Relaxed structures from a DFT study of a Ga vacancy near the interface of Al2O3 on As-terminated In0.5Ga0.5As(001)

They can include metastable forms and reference structures, such as a clean host or a free molecule. Learned potentials proposed many of the starting structures, and made any amorphous part.

A periodic cell (Al116As112Ga47H8In48O162, charge -2, net moment 1 μB), relaxed in HSE06:
493
Lattice="11.849 11.7451 0 -11.849 11.7451 0 -0.5169 -0.4714 31.2563" pbc="T T T"
As 4.172 4.687 0.184
As 0.925 12.451 0.227
As 4.143 16.442 0.198
As -3.751 7.743 0.272
As -3.908 13.81 0.265
As 7.911 13.762 0.26
As -3.74 19.457 0.269
As -1.244 4.868 0.36
H 5.25 5.737 0.399
As -1.218 16.541 0.389
H 5.252 17.462 0.399
As 0.662 6.476 0.491
As 0.648 18.209 0.492
As -8.507 8.955 0.605
As 3.445 9.329 0.637
As 9.602 9.652 0.632
As -2.262 9.681 0.657
In -0.257 2.553 1.221
In 5.767 8.658 1.54
In -6.118 8.67 1.56
Ga 2.653 11.454 1.612
In -0.069 14.47 1.56
Ga -3.364 11.733 1.747
Ga 8.518 11.677 1.749
In 5.722 14.661 1.659
In -6.143 14.658 1.791
Ga 2.593 5.599 1.879
Ga -2.867 5.934 1.856
In -0.165 8.581 1.873
Ga 2.618 17.446 1.891
Ga -2.834 17.659 1.861
In -0.113 20.357 1.883
As -10.203 10.191 2.918
As -7.836 13 2.88
As 4.114 13.041 3.009
As 1.329 3.906 3.11
As -4.466 4.372 3.101
As -1.782 13.107 3.11
As 10.098 13.055 3.076
As -4.442 16.159 3.117
As 4.151 7.124 3.151
As 7.223 10.111 3.196
As -4.666 10.166 3.194
As 4.186 18.872 3.218
As 1.384 10.102 3.293
As 1.406 15.829 3.281
As -1.711 7.259 3.511
As -1.692 19.029 3.488
Ga 8.711 14.521 4.543
In -0.076 23.237 4.459
In -0.108 5.519 4.633
In -0.273 11.592 4.649
In 5.651 11.627 4.618
In -6.276 11.744 4.56
Ga -8.95 14.433 4.567
Ga -3.163 14.564 4.589
Ga 2.728 20.425 4.556
In 5.719 5.706 4.676
Ga 2.789 8.584 4.655
Ga -3.23 8.738 4.732
Ga 2.838 14.445 4.673
In 5.731 17.413 4.694
Ga 8.668 8.734 4.758
In -0.126 17.38 4.75
As -10.407 13 6.04
As -1.813 4.2 6.115
As 4.145 4.201 6.121
As 1.416 7.097 6.101
As -7.739 10.148 6.071
As 4.113 10.119 6.119
As 10.112 10.202 6.104
As 1.409 13.003 6.117
As -4.548 13.075 6.056
As 7.322 13.065 6.052
As 1.457 18.928 6.127
As -4.568 7.202 6.15
As -1.829 10.161 6.181
As 4.167 15.922 6.164
As -1.815 15.972 6.152
As -4.56 18.955 6.151
In -0.155 2.719 7.514
In -0.197 8.604 7.546
Ga 8.714 11.629 7.549
Ga -3.165 5.722 7.573
Ga 2.785 5.675 7.577
In -6.161 8.706 7.577
In 5.717 8.684 7.618
Ga -9.091 11.569 7.574
Ga -3.197 11.643 7.587
Ga 2.753 11.551 7.615
In -6.107 14.507 7.595
In -0.175 14.506 7.575
In 5.768 14.477 7.62
Ga 2.786 17.447 7.578
Ga -3.177 17.483 7.6
In -0.189 20.394 7.559
As 1.394 4.221 9.03
As 4.123 7.166 9.045
As 7.349 10.161 9.046
As 10.076 13.066 9.036
As 4.134 18.923 9.044
As -4.522 4.26 9.072
As -1.805 7.182 9.064
As -10.448 10.105 9.068
As 1.383 10.074 9.066
As -4.538 10.153 9.059
As -7.712 13.038 9.07
As 4.143 13.024 9.086
As -1.792 13.066 9.051
As -4.54 16.01 9.075
As 1.405 15.995 9.05
As -1.8 18.95 9.065
Ga -3.122 2.795 10.5
Ga 2.772 2.784 10.513
In -0.221 5.671 10.503
In 5.691 5.72 10.547
Ga 2.76 8.597 10.528
Ga -3.168 8.689 10.531
Ga 8.691 8.694 10.541
In -0.204 11.583 10.511
In 11.655 11.592 10.515
Ga -3.139 14.549 10.507
Ga 2.775 14.533 10.517
In -0.227 17.439 10.513
In 5.699 17.466 10.535
Ga 2.76 20.355 10.522
In -6.106 11.6 10.564
In 5.766 11.585 10.565
As -1.772 4.197 12.03
As 4.118 4.232 12.043
As 1.355 7.133 11.986
As -4.557 7.205 11.986
As 4.178 10.044 11.969
As -7.677 10.051 11.973
As -1.782 10.151 12.022
As 10.074 10.16 12.029
As -10.476 13.107 11.979
As -4.497 13.127 12.002
As 1.371 13.101 11.967
As 7.362 13.126 12
As -1.777 15.95 12.027
As 4.125 15.982 12.037
As 1.358 18.894 11.989
As -4.559 18.954 11.989
Ga -9.062 11.583 13.302
Ga 2.79 11.581 13.293
Ga -3.199 5.694 13.388
Ga -3.201 17.444 13.393
Ga 2.668 5.653 13.485
In -0.195 8.635 13.469
Ga -3.099 11.712 13.471
Ga 8.754 11.713 13.478
In -6.064 14.57 13.532
In 5.789 14.57 13.524
Ga 2.669 17.405 13.478
In -0.193 20.388 13.479
In -0.172 2.777 13.585
In -6.107 8.636 13.559
In 5.741 8.632 13.568
In -0.174 14.525 13.572
As -1.882 7.133 14.849
As -10.436 10.234 14.806
As 1.414 10.227 14.792
As -7.71 12.989 14.795
As 4.137 12.993 14.785
As 4.005 7.119 14.925
As -4.456 10.255 14.878
As 7.391 10.258 14.882
As -1.883 18.882 14.854
As 4.005 18.872 14.916
As -4.548 4.404 15.037
As -4.546 16.148 15.043
As -1.724 1.334 15.139
As 1.378 4.226 15.14
As -1.723 13.08 15.127
As 1.375 15.976 15.127
Ga -3.078 8.763 16.291
Ga 8.771 8.768 16.297
Ga -9.007 8.861 16.271
Ga 2.84 8.861 16.27
In -6.224 11.536 16.367
In 5.619 11.542 16.364
Ga -9.068 14.256 16.427
Ga 2.779 14.266 16.416
Ga -3.158 2.929 16.461
In -0.335 5.783 16.467
Ga -3.151 14.671 16.461
In -0.332 17.529 16.467
In 5.507 17.47 16.546
In 5.511 5.719 16.558
In -11.938 11.507 16.601
In -0.089 11.504 16.582
As -5.279 7.97 17.51
As 0.727 7.982 17.481
As 6.568 7.972 17.511
As 0.727 19.729 17.483
H -3.413 12.072 17.739
H 8.414 12.081 17.743
As 4.561 15.286 17.746
As -9.733 12.301 17.79
As 2.11 12.304 17.768
As -4.525 13.105 17.77
As 7.305 13.117 17.77
As -7.279 15.266 17.757
As -1.219 9.465 17.888
As -7.172 9.588 17.853
As 4.675 9.592 17.853
As -1.221 21.209 17.901
As -1.864 4.522 18.254
As -1.852 16.267 18.262
H 1.037 7.682 18.933
H 1.034 19.425 18.935
Al 3.02 3.967 19.447
Al 3.019 15.719 19.449
O 9.609 11.535 19.737
O 1.42 4.68 19.762
O -4.966 5.921 19.843
O -2.219 11.532 19.751
O 1.421 16.437 19.774
O -4.956 17.667 19.839
Al -0.162 3.773 19.871
Al -4.93 7.864 19.91
Al 6.924 7.865 19.91
Al -0.151 15.524 19.888
O -0.006 1.987 19.959
Al -3.212 5.728 19.991
O 0.009 13.737 19.976
Al -3.201 17.482 19.992
Al -10.284 12.82 20.083
Al 1.575 12.811 20.065
O -4.89 9.641 20.182
O 6.95 9.64 20.183
Al -4.361 13.504 20.199
Al 7.462 13.506 20.201
O -7.288 12.116 20.315
O 4.536 12.111 20.325
O -3.069 7.504 20.403
O -3.067 19.257 20.413
Al -1.447 1.078 20.507
O -2.723 2.357 20.535
Al -3.491 10.69 20.511
Al 8.344 10.694 20.512
Al -1.428 12.822 20.517
O -2.699 14.106 20.538
O 3.838 5.184 20.56
Al 5.643 10.842 20.638
O -9.084 14.248 20.626
O 2.761 14.241 20.591
O 3.832 16.928 20.574
Al -6.186 10.849 20.65
O -5.729 14.549 20.718
O 6.092 14.543 20.731
Al -7.335 13.727 20.761
Al 4.491 13.719 20.782
Al -6.369 5.775 20.893
Al 5.489 5.77 20.887
O -4.688 11.929 20.963
O 7.137 11.928 20.958
Al 2.147 5.855 21.051
O -6.39 7.542 21.099
O 5.46 7.537 21.091
Al 2.145 17.605 21.064
O 1.122 11.635 21.267
O -10.727 11.668 21.303
O 2.643 7.537 21.404
O 2.648 19.285 21.411
O -0.697 3.888 21.594
O -3.102 4.975 21.618
O 0.408 6.388 21.616
O -0.681 15.646 21.616
O -3.09 16.73 21.621
O 0.409 18.159 21.627
Al -2.013 8.259 21.672
Al -2.002 20.023 21.676
O -0.308 8.889 21.841
O -2.707 9.893 21.881
O 9.137 9.905 21.877
O -0.304 20.67 21.85
Al -2.503 3.338 22.034
Al -7.702 8.35 22.027
Al 4.147 8.34 22.013
O -7.08 10.061 22.031
O 4.744 10.057 22.021
Al -2.491 15.096 22.034
O -1.349 0.767 22.28
O -1.338 12.513 22.294
O -5.607 5.142 22.414
Al 1.089 7.862 22.386
Al -11.212 10.446 22.401
Al 0.643 10.409 22.359
O -5.59 16.891 22.411
Al 1.095 19.644 22.379
O 2.024 4.789 22.511
O -7.422 14.427 22.491
O 4.397 14.426 22.507
Al -5.651 15.089 22.466
Al 6.177 15.085 22.479
O 2.005 16.541 22.53
Al 0.217 4.979 22.645
O -4.027 14.325 22.666
O 7.8 14.324 22.67
Al 0.205 16.767 22.67
Al 2.74 3.227 22.776
Al 2.729 14.993 22.831
Al -3.926 5.895 22.941
Al -3.905 17.665 22.942
O -2.602 7.189 22.995
O -9.89 9.445 22.994
O 1.933 9.412 23.02
O -2.558 18.938 23
Al -2.118 10.862 23.234
Al 9.728 10.871 23.237
Al -0.414 1.847 23.342
O 1.244 2.484 23.303
Al -0.417 13.61 23.344
O 1.254 14.196 23.328
Al -7.028 11.001 23.596
Al 4.799 11 23.588
O -1.725 3.012 23.683
O 4.111 7.733 23.712
O -7.753 7.752 23.727
O -5.934 12.517 23.739
O -1.715 14.777 23.691
O -0.445 10.719 23.817
O 5.902 12.522 23.761
O -0.464 22.498 23.846
O -3.362 11.792 24.036
O 8.476 11.799 24.035
Al -4.36 13.253 24.033
Al 7.484 13.259 24.047
O 1.241 7.32 24.086
O -8.285 12.28 24.123
O 3.55 12.274 24.135
O 1.203 19.143 24.097
O 7.103 7.073 24.238
O -0.389 5.178 24.328
O -4.779 7.037 24.269
O -5.716 14.912 24.313
O 6.108 14.925 24.326
O -3.531 4.859 24.403
O -5.697 10.042 24.401
O 6.131 10.032 24.366
Al -7.188 13.696 24.446
O -3.512 16.627 24.412
O -0.395 16.968 24.358
O -2.811 9.452 24.53
O 9.042 9.471 24.499
Al 4.648 13.697 24.471
O 3.249 3.301 24.621
Al -3.064 7.73 24.637
Al 2.585 8.582 24.559
Al -9.285 8.654 24.565
Al -3.024 19.496 24.638
O 3.228 15.051 24.65
Al -6.484 7.202 24.81
Al 5.401 7.192 24.778
O -8.044 9.995 24.85
O 3.77 9.975 24.843
Al -1.88 4.292 24.919
Al -1.865 16.052 24.929
O 0.036 1.369 24.978
Al -4.124 10.479 24.992
Al 7.709 10.471 24.956
O -0.008 13.115 24.996
Al -5.187 4.665 25.12
Al -5.158 16.386 25.113
Al 1.542 2.377 25.22
Al 1.526 14.108 25.242
O 5.123 5.488 25.252
Al 0.821 6.115 25.319
O 5.075 17.241 25.284
Al -0.129 11.44 25.401
Al 0.755 17.989 25.356
Al -11.972 11.455 25.47
Al 3.033 11.441 25.682
Al -8.825 11.453 25.669
Al 3.61 4.625 25.808
O -10.453 10.653 25.759
O -3.941 13.423 25.827
O 7.91 13.435 25.834
Al 3.555 16.384 25.837
O 2.474 5.899 25.929
O 1.363 10.729 25.929
O -2.271 6.998 25.957
Al 5.332 9.846 25.991
Al -6.526 9.868 26.021
O 2.389 17.632 25.953
O -2.228 18.83 25.986
O 1.011 3.658 26.262
O -6.511 8.11 26.336
O 5.328 8.09 26.307
O 2.243 8.431 26.316
O -9.371 13.04 26.294
O 2.474 13.028 26.302
O -6.878 13.703 26.259
O 4.95 13.721 26.28
O 0.962 15.353 26.286
O 2.284 20.167 26.314
O -1.973 3.475 26.474
O -1.515 11.797 26.493
O -1.986 15.206 26.468
O 7.116 10.224 26.58
O -4.732 10.278 26.622
O 10.452 11.909 26.64
Al -2.315 13.421 26.63
Al -2.32 1.691 26.68
Al -5.28 14.084 26.792
Al 6.562 14.094 26.784
O -5.03 15.849 26.757
O 6.806 15.86 26.763
O 0.302 6.721 26.902
O -7.469 11.087 26.934
O 4.425 11.098 26.878
O 0.272 18.57 26.965
Al -1.259 7.559 27.247
O -0.696 9.258 27.26
Al 1.148 9.546 27.341
Al 1.172 21.302 27.305
O 3.565 3.867 27.435
Al -1.328 19.462 27.355
O -0.676 21.125 27.428
Al 2.155 6.971 27.476
Al -8.32 13.791 27.538
O 3.498 15.596 27.463
Al 2.148 18.745 27.497
Al 3.503 13.775 27.556
Al 1.123 3.645 27.997
Al 5.21 7.618 28.043
Al -1.206 10.828 27.999
Al 1.115 15.39 28.005
Al -6.649 7.627 28.07
O -11.035 11.157 28.144
O 3.848 6.519 28.235
Al 7.767 10.021 28.224
O 3.844 18.254 28.224
Al -2.149 3.743 28.347
Al -4.143 10.023 28.282
Al 10.835 11.066 28.324
Al -2.143 15.459 28.338
Al -5.079 16.611 28.349
O -3.35 20.194 28.324
O -2.524 2.003 28.42
Al -5.099 4.865 28.36
O -5.266 6.597 28.445
O 6.607 6.603 28.417
O -3.43 8.469 28.381
O 0.485 11.119 28.373
O -2.445 13.681 28.395
O 6.876 13.745 28.439
O -4.917 13.785 28.452
O 1.946 2.165 28.648
Al 4.77 11.193 28.645
O 1.867 13.864 28.644
O 1.83 20.216 28.646
O -0.474 4.114 28.688
O 1.702 5.298 28.685
O 1.781 8.435 28.653
O -2.781 11.12 28.729
Al -7.076 11.222 28.702
O 9.039 11.163 28.666
O -0.483 15.861 28.695
O 1.69 17.043 28.702
O -3.39 4.95 28.753
O -1.494 6.765 28.831
O 4.696 9.141 28.781
O -7.124 9.152 28.829
O -3.376 16.669 28.756
O -7.348 13.099 28.883
O 4.451 13.062 28.91
O -1.506 18.512 28.88
Al 3.639 4.884 28.97
O 6.556 11.122 28.995
O -5.278 11.175 29.04
Al 3.617 16.636 28.98
Al -3.403 6.867 29.113
Al -3.389 18.606 29.111
O 2.989 11.022 29.187
Al 8.003 12.543 29.215
Al -3.833 12.556 29.237
O 5.428 15.835 29.218
O -6.397 15.857 29.22
Al -0.07 5.742 29.341
Al -0.07 17.501 29.328
O -8.744 11.064 29.441
Al -10.225 12.202 29.35
Al 1.571 12.188 29.361
Al -8.774 9.272 29.641
Al 3.062 9.264 29.587
Al -6.163 14.115 29.723
Al 5.661 14.086 29.708
H 9.438 9.424 30.449
H -2.362 9.427 30.485
As -0.201 0.085 30.854

A periodic cell (Al116As112Ga47H8In48O162, charge -3), relaxed in HSE06:
493
Lattice="11.849 11.7451 0 -11.849 11.7451 0 -0.5169 -0.4714 31.2563" pbc="T T T"
As 4.183 4.662 0.19
As -3.614 7.693 0.254
As 0.931 12.406 0.267
As 7.965 13.733 0.334
As -3.915 13.775 0.281
As 4.106 16.11 0.251
As -3.722 19.425 0.291
As -1.227 4.761 0.351
H 5.265 5.706 0.424
As -1.246 16.466 0.401
As 0.651 6.409 0.488
H 5.246 17.074 0.5
As 0.642 18.108 0.526
As 3.462 9.292 0.646
As 9.635 9.608 0.669
As -2.189 9.659 0.667
In -0.237 2.473 1.246
In -6.084 8.355 1.382
In 5.784 8.627 1.556
Ga 2.653 11.396 1.648
In -0.082 14.419 1.595
Ga -3.395 11.666 1.736
In 5.731 14.494 1.728
Ga -2.824 5.845 1.846
Ga 8.545 11.64 1.771
In -6.142 14.618 1.798
Ga 2.592 5.559 1.88
In -0.145 8.51 1.897
Ga 2.658 17.36 1.875
Ga -2.836 17.609 1.871
In -0.073 20.281 1.9
As -10.19 10.138 2.945
As -7.852 12.967 2.871
As 1.334 3.865 3.12
As -4.769 10.049 3.067
As 4.106 12.931 3.088
As -1.815 13.043 3.115
As 10.12 13.001 3.116
As -4.451 16.119 3.132
As 7.371 16.059 3.104
As 4.149 7.087 3.158
As 7.24 10.072 3.218
As 4.146 18.864 3.221
As 1.383 10.043 3.321
As 1.398 15.779 3.307
As -1.722 7.2 3.515
As -1.688 18.977 3.498
In -6.292 11.657 4.512
In -0.061 23.159 4.463
In -0.112 5.471 4.645
Ga -8.954 14.389 4.576
Ga -3.181 14.508 4.594
Ga 8.713 14.485 4.55
Ga 2.696 20.381 4.594
In 5.71 5.666 4.684
Ga 2.792 8.534 4.676
Ga -3.291 8.687 4.672
In -0.294 11.538 4.65
In 5.66 11.542 4.672
Ga 2.817 14.385 4.691
In 5.703 17.382 4.671
Ga 8.675 8.682 4.766
In -0.138 17.322 4.765
As -10.41 12.948 6.043
As -4.577 13.004 6.034
As -1.815 4.157 6.13
As 4.138 4.159 6.128
As 1.408 7.051 6.114
As -4.586 7.154 6.139
As -7.745 10.104 6.08
As -1.876 10.099 6.147
As 10.115 10.153 6.115
As 1.388 12.944 6.132
As 7.326 13.024 6.067
As 4.108 10.054 6.16
As -1.835 15.917 6.163
As 4.157 15.88 6.16
As -4.564 18.912 6.16
As 1.437 18.871 6.153
In -0.155 2.67 7.515
In -0.225 8.565 7.528
Ga 2.778 5.631 7.587
Ga -3.174 5.688 7.568
In 5.72 8.628 7.643
In -6.166 8.658 7.576
Ga -9.091 11.531 7.581
Ga 2.739 11.504 7.629
Ga -3.215 11.592 7.571
Ga 8.72 11.589 7.554
In 5.761 14.443 7.617
In -6.115 14.451 7.585
In -0.188 14.459 7.582
Ga -3.188 17.435 7.605
Ga 2.781 17.397 7.586
In -0.198 20.347 7.578
As 1.387 4.178 9.035
As -1.813 13.017 9.046
As 10.076 13.028 9.044
As 4.125 18.885 9.048
As -4.531 4.227 9.072
As -1.819 7.147 9.065
As 4.114 7.118 9.06
As 1.358 10.027 9.065
As -4.55 10.113 9.059
As 7.349 10.124 9.053
As -7.721 13.004 9.078
As 4.133 12.99 9.087
As 1.394 15.95 9.056
As -4.555 15.962 9.073
As -1.815 18.907 9.076
As 1.395 21.814 9.074
In -0.229 5.635 10.497
Ga 2.746 8.558 10.527
Ga -3.179 8.657 10.531
Ga 8.684 8.659 10.549
In -0.217 11.547 10.51
Ga -9.084 14.496 10.521
Ga -3.149 14.51 10.503
Ga 2.768 14.497 10.521
Ga 8.723 14.509 10.497
In -0.233 17.402 10.515
In 5.694 17.434 10.537
Ga 2.754 20.323 10.524
In -0.194 23.303 10.524
In 5.685 5.675 10.555
In -6.111 11.568 10.564
In 5.761 11.554 10.562
As -1.777 4.167 12.027
As 1.345 7.094 11.986
As -4.565 7.176 11.99
As -7.687 10.028 11.973
As 4.167 10.013 11.961
As -1.797 10.122 12.024
As 10.066 10.131 12.034
As -10.485 13.081 11.99
As -4.508 13.098 12.005
As 1.358 13.069 11.966
As 7.356 13.098 11.997
As -1.789 15.916 12.024
As 4.116 15.953 12.039
As -4.57 18.922 11.994
As 1.348 18.864 11.988
As 4.109 4.197 12.054
Ga -9.065 11.561 13.309
Ga 2.784 11.552 13.288
Ga -3.2 5.665 13.385
Ga -3.206 17.415 13.393
Ga 2.66 5.623 13.49
In -0.206 8.602 13.459
Ga -3.106 11.691 13.472
Ga 8.745 11.689 13.479
In -6.067 14.544 13.542
In 5.788 14.547 13.523
Ga 2.661 17.38 13.477
In -0.197 20.363 13.48
In -0.183 2.755 13.594
In -6.111 8.622 13.554
In 5.73 8.61 13.567
In -0.18 14.501 13.571
As -1.892 7.109 14.847
As -10.45 10.219 14.806
As 1.397 10.198 14.775
As -7.715 12.97 14.807
As 4.134 12.968 14.774
As 3.994 7.099 14.923
As -4.463 10.24 14.88
As 7.38 10.239 14.884
As -1.892 18.859 14.852
As 3.992 18.868 14.901
As -4.551 4.388 15.032
As -4.552 16.131 15.049
As -1.743 1.317 15.147
As 1.368 4.205 15.148
As -1.734 13.064 15.128
As 1.367 15.954 15.123
Ga -3.089 8.742 16.286
Ga 8.76 8.746 16.293
Ga -9.011 8.854 16.267
Ga 2.832 8.851 16.256
In -6.222 11.525 16.379
In 5.609 11.529 16.369
Ga -9.076 14.238 16.439
Ga 2.784 14.246 16.408
Ga -3.178 2.913 16.474
In -0.342 5.771 16.472
Ga -3.154 14.661 16.471
In -0.337 17.513 16.466
In 5.498 17.472 16.52
In 5.508 5.714 16.56
In -11.952 11.493 16.602
In -0.101 11.482 16.567
As -5.283 7.96 17.508
As 0.717 7.975 17.479
As 6.556 7.97 17.521
As 0.721 19.716 17.479
As 2.103 12.266 17.735
As 4.57 15.305 17.702
As 4.649 9.581 17.845
H -3.411 12.069 17.763
H 8.394 12.082 17.783
As -9.75 12.282 17.792
As -4.524 13.1 17.791
As 7.28 13.115 17.799
As -7.288 15.273 17.76
As -1.234 9.452 17.879
As -7.179 9.574 17.852
As -1.231 21.192 17.893
As -1.868 4.529 18.27
As -1.853 16.275 18.279
H 1.025 7.677 18.932
H 1.027 19.409 18.93
Al 3.045 15.73 19.42
Al 3.021 3.991 19.454
O 9.628 11.563 19.747
O 1.423 4.711 19.781
O -4.949 5.935 19.847
O -2.181 11.552 19.765
O 1.444 16.45 19.763
Al -0.16 3.807 19.893
Al -4.912 7.884 19.906
Al 6.923 7.894 19.922
Al -0.127 15.54 19.889
O -4.95 17.695 19.858
O -0.011 2.023 19.958
Al -3.199 5.745 20.008
Al 1.595 12.819 20.024
O 0.03 13.755 19.957
Al -3.194 17.511 20.008
Al -10.294 12.847 20.074
O -4.862 9.666 20.167
O 6.952 9.674 20.191
Al -4.347 13.523 20.221
Al 7.443 13.533 20.236
O -7.245 12.143 20.309
O -3.053 7.524 20.411
O 4.556 12.118 20.386
O 2.791 14.219 20.441
O -3.068 19.29 20.423
Al -1.45 1.118 20.519
Al -3.457 10.707 20.513
Al 8.359 10.724 20.515
Al -1.398 12.849 20.53
O -2.74 2.388 20.554
O 3.843 5.211 20.564
O -2.682 14.123 20.555
O -9.078 14.251 20.574
O 3.848 16.948 20.551
Al -6.149 10.878 20.657
Al 5.674 10.873 20.716
O -5.718 14.565 20.731
Al 4.457 13.727 20.841
Al -7.334 13.753 20.758
O 6.061 14.549 20.77
Al -6.357 5.794 20.889
Al 5.492 5.801 20.902
O -4.651 11.944 20.983
O 7.163 11.952 21.004
Al 2.165 17.628 21.035
Al 2.155 5.881 21.066
O -6.375 7.566 21.08
O 5.463 7.569 21.11
O -10.752 11.71 21.305
O 1.154 11.664 21.26
O 2.655 7.56 21.427
O 2.661 19.319 21.365
O -0.689 3.906 21.622
O -3.099 5 21.64
O 0.414 6.415 21.64
O -0.655 15.655 21.621
O -3.067 16.762 21.639
O 0.416 18.186 21.576
Al -1.985 8.277 21.677
Al -2.007 20.06 21.687
O -0.281 8.92 21.838
O -0.308 20.703 21.827
O -2.681 9.912 21.887
O 9.135 9.943 21.891
Al -7.69 8.381 21.994
Al 4.153 8.37 22.046
O -7.056 10.088 22.022
Al -2.473 15.12 22.046
Al -2.515 3.36 22.062
O 4.765 10.082 22.079
O -1.362 0.827 22.296
O -1.285 12.551 22.307
Al 1.103 19.681 22.317
O -5.611 5.168 22.42
Al 1.103 7.893 22.404
Al 0.668 10.443 22.358
Al -11.227 10.479 22.397
O -5.582 16.916 22.418
O 2.034 4.826 22.532
O -7.434 14.474 22.482
O 4.343 14.501 22.533
Al -5.649 15.113 22.476
Al 6.152 15.115 22.509
O 2.023 16.619 22.54
Al 0.212 16.815 22.649
Al 0.222 5.006 22.672
O -4.016 14.364 22.676
O 7.785 14.362 22.702
Al 2.755 3.281 22.847
O -9.882 9.484 22.948
Al -3.923 5.929 22.957
O -2.554 7.203 23
O 1.958 9.445 23.029
Al 2.763 15.145 23.038
Al -3.9 17.69 22.96
O -2.564 18.98 23.013
Al -2.093 10.882 23.241
O 1.249 2.532 23.332
Al 9.706 10.918 23.255
Al -0.419 1.903 23.353
Al -0.375 13.662 23.361
O 1.283 14.304 23.409
Al -7.015 11.04 23.584
Al 4.795 11.044 23.643
O -1.733 3.061 23.713
O -7.741 7.776 23.689
O 4.114 7.764 23.745
O -5.922 12.567 23.717
O -1.703 14.799 23.706
O -0.421 10.731 23.823
O 5.885 12.573 23.803
O -0.48 22.525 23.843
O -3.34 11.82 24.029
Al -4.34 13.279 24.034
O 1.2 19.182 24.026
O 1.243 7.367 24.11
O 8.474 11.86 24.076
O -8.27 12.318 24.116
Al 7.465 13.316 24.098
O -4.753 7.11 24.211
O 7.095 7.106 24.239
O 3.55 12.325 24.204
O -5.717 14.947 24.321
O -0.417 17.011 24.327
O -3.543 4.901 24.439
O -0.374 5.207 24.359
O -5.682 10.112 24.4
O 6.135 10.088 24.415
O 6.103 14.949 24.358
O -3.508 16.655 24.431
Al -9.272 8.68 24.51
O -2.789 9.485 24.533
O 9.026 9.523 24.507
Al -7.171 13.723 24.464
O 3.27 3.333 24.648
Al -3.034 7.762 24.629
Al 2.593 8.626 24.584
Al 4.647 13.74 24.575
Al -3.049 19.547 24.646
Al -6.456 7.234 24.764
Al 5.404 7.217 24.807
O -8.037 10.026 24.82
O 3.276 15.129 24.78
O 3.774 10.016 24.884
Al -1.858 16.073 24.942
O 0.028 1.395 24.978
Al -1.881 4.339 24.956
Al -4.104 10.513 24.995
Al 7.712 10.529 25.003
O 0.024 13.119 24.997
Al -5.149 16.404 25.14
Al 1.531 2.392 25.245
Al -5.184 4.671 25.169
O 5.134 5.514 25.287
Al 0.823 6.165 25.344
Al 1.518 14.139 25.329
O 5.108 17.289 25.298
Al 0.731 18.047 25.285
Al -0.115 11.451 25.41
Al -11.988 11.485 25.472
O -10.46 10.695 25.734
Al -8.824 11.474 25.65
Al 3.041 11.484 25.744
Al 3.62 4.647 25.844
O -3.923 13.444 25.829
O 2.474 5.915 25.948
O -2.238 7.02 25.946
O 7.882 13.461 25.902
O 2.328 17.632 25.875
Al -6.516 9.906 26.014
Al 5.343 9.877 26.04
O 1.377 10.753 25.958
Al 3.594 16.493 26.002
O -2.287 18.89 26.012
O 2.275 20.197 26.243
O 1.018 3.657 26.301
O 5.345 8.116 26.334
O -6.45 8.154 26.267
O 2.258 8.452 26.337
O -9.36 13.059 26.29
O -6.861 13.714 26.271
O 2.486 13.066 26.376
O 4.949 13.785 26.375
O 0.916 15.365 26.352
O -1.98 3.505 26.504
O -1.495 11.828 26.507
O -1.972 15.234 26.487
O -4.71 10.312 26.623
O 7.123 10.262 26.624
Al -2.328 1.723 26.718
O 10.457 11.951 26.662
Al -2.299 13.453 26.651
Al -5.262 14.089 26.804
O -5.015 15.853 26.778
O 6.798 15.888 26.814
O 0.313 6.753 26.936
O -7.481 11.12 26.919
O 4.439 11.134 26.921
Al 6.561 14.126 26.894
O 0.248 18.643 26.87
Al -1.268 7.6 27.268
O -0.676 9.289 27.265
Al -1.308 19.495 27.333
Al 1.17 21.331 27.26
Al 1.162 9.566 27.368
Al 2.122 18.765 27.411
O -0.685 21.171 27.409
O 3.577 3.863 27.457
Al 2.176 6.992 27.496
Al -8.309 13.779 27.55
O 3.392 15.66 27.605
Al 3.475 13.846 27.658
O 3.888 18.221 27.872
Al 1.143 3.628 28.032
Al -6.63 7.628 27.983
Al -1.185 10.856 28.013
Al 5.236 7.628 28.069
O -11.002 11.172 28.136
Al 1.216 15.477 28.051
O 3.869 6.524 28.247
O -3.339 8.484 28.337
Al -4.114 10.023 28.274
Al 7.765 10.066 28.272
Al 10.85 11.094 28.347
Al -2.141 3.768 28.396
Al -5.096 4.915 28.404
O -5.229 6.652 28.419
O 8.453 8.488 28.393
O 0.503 11.132 28.404
O -2.43 13.705 28.414
Al -2.083 15.481 28.373
Al -5.048 16.604 28.378
O -5.228 18.34 28.436
O -2.534 2.034 28.455
O -4.915 13.763 28.46
O 6.864 13.839 28.564
O 1.818 20.239 28.565
O 1.968 2.138 28.674
O -0.453 4.119 28.705
O 1.726 5.297 28.702
O 1.806 8.454 28.675
O -7.069 9.189 28.686
O -2.762 11.132 28.739
Al -7.064 11.173 28.7
O 9.043 11.206 28.697
Al 4.777 11.262 28.687
O 1.85 13.882 28.714
O -0.428 15.908 28.734
O 1.675 17.223 28.699
O -3.377 4.986 28.77
O -1.465 6.772 28.84
O 4.722 9.152 28.805
O -3.339 16.687 28.766
O -7.355 13.057 28.899
O -1.482 18.564 28.873
Al 3.66 4.887 28.986
O 6.558 11.183 29.026
O 4.455 13.11 28.973
Al -3.367 6.889 29.106
O -5.256 11.158 29.051
Al -3.377 18.626 29.12
O 3.008 11.045 29.229
O -6.374 15.838 29.234
Al 3.634 16.951 29.177
Al -0.035 5.756 29.323
Al -3.824 12.551 29.25
Al 7.99 12.58 29.273
O 5.426 15.952 29.293
Al -10.178 12.146 29.384
Al 1.573 12.207 29.406
Al -0.057 17.555 29.367
O -8.706 10.952 29.528
Al -8.706 9.13 29.566
Al 3.093 9.281 29.607
Al -6.165 14.086 29.731
Al 5.599 14.195 29.807
H -2.262 9.408 30.502
H -2.399 21.14 30.483
As -0.17 0.019 30.866
As 3.345 19.003 31.015
